Simulation summary

formula & symmetry & functional & result \\
\hline
BaSrZnTe3 & Pnma & r2SCAN+rVV10 & shortest Zn–Te bond length 2.63 angstrom; shortest Sr–Te bond length 3.39 angstrom; shortest Ba–Te bond length 3.41 angstrom \\
Sr4NiFe3O12 & Im-3m & r2SCAN+U & Im ε_inter at ħω = 0.5 eV 9.3; Im ε_inter at ħω = 0.75 eV 8.2; Im ε_inter at ħω = 1 eV 6.7; Im ε_inter at ħω = 1.25 eV 6.0; Im ε_inter at ħω = 1.5 eV 6.5; Im ε_inter at ħω = 2 eV 3.7 \\
Ba6IrPt2 & R-3 & r2SCAN & volume 44.5 Å^3/atom \\
YZrSbO6 & P-31c & r2SCAN shifted to the HSE06 gap & refractive index extrapolated to infinite wavelength 1.92; electronic dielectric constant 3.69; refractive index n (λ = 589 nm) 1.95; Δn(λ → ∞) 0.096; birefringence Δn at 589 nm 0.102; Abbe no. 43 \\
Cs4HgP2S8 & P-1 & r2SCAN+rVV10 shifted to the HSE06 gap & direct optical absorption onset E_onset at 1 μm⁻¹ 3.45 eV; theoretical absorption onset energy minus bandgap 0.15 eV; direct optical absorption onset E_onset at 10 μm⁻¹ 3.96 eV; direct contribution to the absorption coefficient at 589 nm 0.00 per μm; maximum theoretical PV efficiency for a 0.5-micrometer-thick absorber (direct absorption only) 1.6 % \\
Pd6CuAg & P4/mmm & r2SCAN & R at λ = 450 nm 62 %; R at λ = 550 nm 65 %; R at λ = 633 nm 68 %; R at λ = 650 nm 69 % \\
Pd3Al2 & I4/mmm & r2SCAN & Im ε_inter at ħω = 3 eV 5.9; Im ε_inter at ħω = 5 eV 5.6 \\
Ca2Fe5B4 & Fmmm & r2SCAN & plasma energy 1.86 eV; RMS Fermi velocity 1.98 ×10⁵ m/s; interconnect figure of merit ρλ 31.7 ×10⁻¹⁶ Ω m²; minimum plasma frequency 1.57 eV; largest intraband plasma frequency 2.00 eV; ρ_0λ along the best axis 27.2 ×10⁻¹⁶ Ω m² \\
LiCuRhF6 & C2/c & r2SCAN+U & main component V_zz of the EFG tensor at Li -0.082 ×10²¹ V/m²; lithium electric field gradient (EFG) asymmetry parameter 0.35; Li quadrupolar coupling magnitude 0.079 MHz; max. NQR freq. (Li) 0.040 MHz; main component V_zz of the EFG tensor at Cu 27.9 ×10²¹ V/m²; copper electric field gradient (EFG) asymmetry parameter 0.48 \\
V3MoRu & C2/m & r2SCAN & mean imaginary part of the interband dielectric function from 800 to 2500 nm 48 \\
ThAm2O6 & P-3m1 & r2SCAN & theoretical band gap including spin-orbit coupling 0.00 eV \\
RbMnBr2Cl & R-3m & r2SCAN+U+rVV10 & Cl quadrupolar coupling magnitude 19.4 MHz; max. NQR freq. (Cl) 9.69 MHz \\
La3Zn2Al3 & Cmcm & r2SCAN & second-order elastic constant C44 22.5 GPa; second-order elastic constant C55 53.5 GPa; second-order elastic constant C66 36.9 GPa \\
PrTbO2Br2 & P4mm & r2SCAN+rVV10 & enthalpy of formation -3.23 eV/atom \\
YNb2O6 & C2/m & r2SCAN & second-order elastic constant C44 60.7 GPa; second-order elastic constant C55 85.3 GPa; second-order elastic constant C66 35.8 GPa; second-order elastic constant C15 19.9 GPa; second-order elastic constant C25 -6.5 GPa; second-order elastic constant C35 -15.9 GPa \\
La5Ir2Ge5 & C2/m & r2SCAN & Im ε_inter at ħω = 0.5 eV 59; Im ε_inter at ħω = 0.75 eV 43; Im ε_inter at ħω = 1 eV 40; Im ε_inter at ħω = 1.25 eV 26; Im ε_inter at ħω = 1.5 eV 17; Im ε_inter at ħω = 2 eV 14 \\
MgPdCuAu & Pmmm & r2SCAN & second-order elastic constant C44 83.9 GPa; second-order elastic constant C55 73.9 GPa; second-order elastic constant C66 64.8 GPa \\
Sr3Zn2In2 & C2/m & r2SCAN & bulk elastic modulus 32 GPa \\
Mg4PdCu2 & R-3m & r2SCAN & 400–700 nm absorption cross section per volume of a sphere in water in the small-particle limit 22 μm²/μm³; 700–1350 nm absorption cross section per volume of a sphere in water in the small-particle limit 2.8 μm²/μm³ \\
Zr6CN5 & C2/m & r2SCAN & (ρλ)_max (worst transport axis) 12.6 ×10⁻¹⁶ Ω m² \\
C4H12N2O6V2 & P21/c & r2SCAN+U+rVV10 & E above hull 138 meV atom⁻¹; ρ 2.09 g/cm3 \\
CoCrN2 & R3m & r2SCAN & (ρλ)_max (worst transport axis) 33.4 ×10⁻¹⁶ Ω m²; transport spin polarisation 7 % \\
La3PbC & Pm-3m & r2SCAN & unscreened Drude plasma energy 2.94 eV; energy of the lowest plasmon mode 10.54 eV; total solar absorptance of an opaque surface 53 %; daylight transmittance of a 10 nm film 29 %; mean imaginary part of the interband dielectric function from 800 to 2500 nm 19 \\
La5O4(TeO3)2Cl3 & C2/m & r2SCAN shifted to the HSE06 gap & refractive index extrapolated to infinite wavelength 1.93; electronic dielectric constant 3.73; refractive index n (λ = 589 nm) 1.97; Δn(λ → ∞) 0.086; birefringence Δn at 589 nm 0.094; Abbe no. 35 \\